compound; case; functional; remark; result
Si diffusion in fcc Al along the Σ3 (111) symmetric tilt grain boundary with tilt axis [1-10]; -; GGA-PBEsol; the same calculation in r2SCAN missed its lab check; segregation energy from its most stable site in bulk Al (negative if bound) -0.02 eV
inward diffusion of P at the stepped Ru(10-15) surface; 1.0 P atoms/nm², from its most stable site on the surface to that 2.15 to 4.3 Å deep; r2SCAN+rVV10 + harmonic transition-state theory on rescaled rev-vdW-DF2 geometries and vibrations; "not checked against measurements; a lower route may have been missed"; "log10 of the rate constant in s⁻¹ (200 °C) -57.4; log10 of the rate constant in s⁻¹ (300 °C) -45.3; log10 of the rate constant in s⁻¹ (400 °C) -36.7"